Simulation summary

formula	case	functional	remark	result
hydroxylated α-Al2O3(0001), with 15.3 bridging OH per nm²	C atom (in C10H14IrO4; bonded to 3 H and C; C-C 1.52 Å; one of 2 alike) of the adsorbed product of the step O-H* + Ir(acac)3 → O-Ir(acac)2* + Hacac, coverage 0.73 per nm²	r2SCAN on r2SCAN+rVV10 geometries	the product may have lower forms	Bader charge of C (ground state) -0.05 e; Bader charge of C (with the core hole, counting its charge) -1.12 e; adsorbate's gain of Bader electrons with the core hole (which overstates the charge transfer) 0.13; range of the initial-state C 1s shifts over the like atoms (highest less lowest) 0.09 eV
iPrOH adsorbed on fluorinated anatase TiO2(101), with 5.2 terminal F and 5.2 bridging F per nm²	coverage 0.86 per nm², intact	r2SCAN+rVV10	-	deformation energy of the surface 1.01 eV; deformation energy of the adsorbate 0.09 eV; interaction energy of the deformed adsorbate and surface -1.83 eV; nonlocal dispersion term of the adsorption energy -0.33 eV